Computed values

| Formula | Symmetry | Functional | abs. cross section per particle volume (small sphere in water, 400–700 nm) [μm²/μm³] | abs. cross section per particle volume (small sphere in water, 700–1350 nm) [μm²/μm³] |
|---|---|---|---|---|
| InCu2Pd6 | C2/m | DFT-r2SCAN | 19 | 3.8 |
| ScTaB3 | Cmcm | DFT-r2SCAN | 13 | 7.7 |
| Zn3AgBa2 | Cm | DFT-r2SCAN | 22 | 6.4 |
| AmKS2 | R-3m | r²SCAN+rVV10 | 8.3 | 2.2 |
| NiFe15 | Pm-3m | DFT-r2SCAN | 15 | 5.8 |
| RuNiCaB2 | I-4m2 | DFT-r2SCAN | 18 | 6.3 |
| Ag2Cu5 | I4/mmm | DFT-r2SCAN | 29 | 1.1 |
| Ga6ZnMg5 | Immm | DFT-r2SCAN | 6.9 | 2.0 |
| InAu6Ba2Ge | C2/m | DFT-r2SCAN | 27 | 4.7 |
| PdRuNb14 | Cmmm | DFT-r2SCAN | 12 | 3.2 |
| Ca2MgPd2 | P4/mbm | DFT-r2SCAN | 34 | 5.3 |
| Ru5W2TiB2 | P4/mbm | DFT-r2SCAN | 5.9 | 2.3 |
| Ir3NiY2 | R-3m | DFT-r2SCAN | 13 | 3.6 |
| CaPd4As3 | P4/mmm | DFT-r2SCAN | 21 | 9.1 |
| Rh3Mg7 | C2/m | DFT-r2SCAN | 19 | 6.5 |
| ZnPd2Sc4 | R-3m | DFT-r2SCAN | 25 | 7.3 |
| ZnPtCa2 | Amm2 | DFT-r2SCAN | 28 | 7.8 |
| SnAuTlTe2 | P2/c | r²SCAN+rVV10 | 12 | 3.5 |
| Au3Lu | Pmmn | DFT-r2SCAN | 25 | 5.0 |
| Mg2Al3Ge | R-3m | DFT-r2SCAN | 6.2 | 1.8 |
| PbBa | Cmcm | DFT-r2SCAN | 14 | 3.7 |
| In2CuMg | Cmcm | DFT-r2SCAN | 7.7 | 3.0 |
| Au4Mg2YLa | R-3m | DFT-r2SCAN | 29 | 4.8 |
| HfRb2CsBr8 | P2/m | r²SCAN+rVV10 | 0.45 | 14 |
| IrHf6Sb2 | P-62m | DFT-r2SCAN | 14 | 4.5 |
| Ti4FeCu | P4/mmm | DFT-r2SCAN | 12 | 3.9 |
| PdZr6Sb2 | P-62m | DFT-r2SCAN | 16 | 4.4 |
| NbTl2Na3Se6 | C2/m | r²SCAN+rVV10 | 19 | 12 |
| ZnNi2Si | Fm-3m | DFT-r2SCAN | 20 | 9.7 |
| Al4Ni5Zr | P4/mmm | DFT-r2SCAN | 20 | 7.7 |
| PtCo2Te6 | P-31m | r²SCAN+rVV10 | 16 | 5.2 |
| LaSb3 | Pm-3m | r²SCAN+rVV10 | 12 | 3.7 |